First-principles data

Task: estimate the r²SCAN result for the (103) surface of BeGa2S4 in I-42m.
Answer: ionisation energy 6.99 eV

Task: estimate the r²SCAN result for orthorhombic BiInO$_{4}$ in Cmmm.
Answer: bulk modulus K 157 GPa

Q: What does r2SCAN+rVV10 give for tetragonal ordered Hg$_{0.75}$Zn$_{0.25}$S in I$\bar{4}$2m?
A: The donor level depth E$_{C}$ − E$_{D}$ (hydrogenic model) is 1.9 meV, the donor Bohr radius is 194.8 Å and the ε$_{static}$ (point-charge screening) is 19.0.

Q: What does the study of adsorption in BEEF-vdW (on RPBE's structures) give for a (110)-oriented orthorhombic NiPdSi$_{2}$ surface in Pmc2$_{1}$ (slab: large)?
A: The BEEF-vdW ensemble uncertainty in the H adsorption energy is 0.05 eV, the BEEF-vdW ensemble uncertainty in the S adsorption energy is 0.14 eV and the BEEF-vdW ensemble uncertainty in the adsorption energy difference between H and S is 0.15 eV.

Q: What does r²SCAN give for a (001)-oriented orthorhombic GdSeI surface in Pmmn?
A: The ionisation energy is 6.73 eV.

Task: estimate the r²SCAN result for CaNiIrSi2 in I-4m2.
Answer: ρ$_{calc}$ 7.26 g cm⁻³, energy relative to competing phases 22 meV per atom, cohesion energy 5.45 eV per atom and total density of states (TDOS) at E$_{F}$ 0.58 per eV per atom

Q: What does r2SCAN+rVV10 give for Tl2CdTe2 in P21/c?
A: The formation energy from the elements is -0.39 eV per atom.

Q: What does r²SCAN give for tetragonal Pd$_{5}$InAl$_{2}$ in I4/mmm?
A: The ρ$_{calc}$ is 9.65 g cm⁻³, the energy relative to competing phases is 2 meV per atom, the cohesion energy is 4.52 eV per atom and the total density of states (TDOS) at E$_{F}$ is 0.36 per eV per atom.

Task: estimate the r²SCAN result for monoclinic La$_{4}$Ga$_{2}$Sn$_{5}$ in P2/m.
Answer: cell volume per atom 28.6 Å^3/atom

Task: estimate the r2SCAN+rVV10 result for ScHfN2 in P63/mmc.
Answer: formation energy from the elements -2.14 eV per atom

Q: What does RPA, on RPBE's structures give for a (001)-oriented tetragonal Ta$_{4}$NbC$_{4}$ surface in I4/m (sites: 1)?
A: The H adsorption energy (RPA) is -0.47 eV, the N adsorption energy (RPA) is -2.24 eV and the RPA adsorption energy difference ΔE_H* − ΔE_N* is 1.77 eV.

Q: What does G0W0 with spin-orbit coupling give for triclinic LaAsSe$_{4}$ in P$\bar{1}$?
A: The calculated electronic band gap is 1.33 eV.

Q: What does r2SCAN+rVV10 give for triclinic K$_{2}$SnO$_{2}$ in P$\bar{1}$?
A: The formation energy from the elements is -1.60 eV per atom.

Q: What does the study of doping limits (r2SCAN, against HSE06's band edges) give for rhombohedral Ag$_{2}$TiTeO$_{6}$ in R3?
A: The E$_{C}$ − E$_{F}$ at the n-type doping limit is 0.39 eV and the E$_{F}$ − E$_{V}$ at the p-type doping limit is 1.06 eV.

Q: What does the study of a defect (r2SCAN+rVV10, against HSE06's band edges) give for an interstitial copper atom (Cu$_\text{i}$) in tetragonal AgIn$_{3}$Sb$_{2}$Te$_{2}$ in P$\bar{4}$m2?
A: The defect formation energy at mid-gap under the most favorable growth conditions is 0.78 eV and the energy to form the interstitial from its elemental reservoir at a mid-gap Fermi level is 0.78 eV.

Q: What does r2SCAN with independent particles and G0W0's gap give for HfSnO4 in Cmmm (gap: G0W0, wavelength: 589, thickness: 500)?
A: The polarization-dependent absorption edge shift is 0.50 eV, the abs. coeff. (589 nm) is 0.00 per μm, the maximum theoretical power conversion efficiency (PCE) of a solar absorber layer 500 nm thick is 0.0 %, the high-frequency dielectric constant ε$_{∞}$ in the independent-particle approximation is 3.74 and the Abbe no. is 49.7.

Task: estimate the r2SCAN+rVV10 result for the (311) surface of Cs4Au in Cmmm.
Answer: vacuum work function 1.95 eV

Q: What does r2SCAN+rVV10 give for monoclinic Bi$_{2}$InS$_{4}$I in C2/m?
A: The magnetic moment is 0.00 μB/atom.

Task: estimate the r2SCAN+rVV10 result for rhombohedral Nb$_{2}$Cr$_{2}$C$_{3}$ in R$\bar{3}$m (without spin polarization).
Answer: ρ$_{calc}$ 7.22 g cm⁻³, cohesion energy 6.59 eV per atom and total density of states (TDOS) at E$_{F}$ 0.484 per eV per atom

Task: estimate the r²SCAN result for Re7B3 in P63mc.
Answer: shear modulus 155 GPa and elastic modulus (E) 410 GPa

Q: What does r²SCAN give for tetragonal W$_{2}$MnB$_{2}$ in P4/mbm?
A: The ρ$_{calc}$ is 13.91 g cm⁻³, the energy relative to competing phases is -56 meV per atom, the cohesion energy is 6.74 eV per atom and the total density of states (TDOS) at E$_{F}$ is 0.33 per eV per atom.

Task: estimate the r²SCAN result for the (201) surface of ScGeO in P4/nmm.
Answer: E$_{surf}$ 0.97 J/m2

Q: What does r²SCAN give for ZrTiO4 in P21212?
A: The ε$_{s}$ is 72.9.
Experimentally, ZrTiO4 (disordered (high-temperature form), Pbcn) has a static permittivity of 42.4 (ceramic, at 8.3 GHz, 94% dense, quenched, cation-disordered).

Task: estimate the r²SCAN result for Sr2Ag2Al in Immm.
Answer: shear modulus 20 GPa and elastic modulus (E) 51 GPa

Task: estimate the r2SCAN+rVV10 result for monoclinic Y$_{6}$GaS$_{5}$ in C2/m.
Answer: bulk modulus K 90 GPa

Q: What does r²SCAN give for the (010) surface of β-Sr2SiO4 in P21/c (on: cation) (remark: with the H2O split)?
A: The E$_{ad}$ of H$_{2}$O on a metal(loid) cation is -1.42 eV and the cation-site adsorption energy of CO relative to that of H$_{2}$O is 1.13 eV.

Task: estimate the r2SCAN+rVV10 result for the (100) surface of half-Heusler YPdBi in F-43m.
Answer: vacuum work function 3.57 eV

Task: estimate the r²SCAN result for the (102) surface of Y5Si4 in P41212.
Answer: E$_{surf}$ 1.28 J/m2

Task: estimate the r2SCAN+rVV10 result for a (10$\bar{1}$4)-oriented rhombohedral ordered PbTe$_{0.5}$S$_{0.5}$ surface in R$\bar{3}$m.
Answer: ionisation energy 4.67 eV

Q: What does r²SCAN give for tetragonal TiSn$_{2}$O$_{6}$ in P$\bar{4}$2$_{1}$m?
A: The formation energy from the elements is -2.32 eV per atom.

Task: estimate the r²SCAN result for D019 ZrNi$_{3}$ in P6$_{3}$/mmc.
Answer: magnetic moment 0.00 μB/atom

Q: What does G0W0 from HSE06 give for monoclinic Ba$_{2}$Cu$_{2}$ZrS$_{5}$ in C2/m (start: HSE06)?
A: The smallest direct quasiparticle gap from G0W0 on top of HSE06 is 1.15 eV and the minimum direct gap minus fundamental gap (G0W0 on HSE06) is 0.23 eV.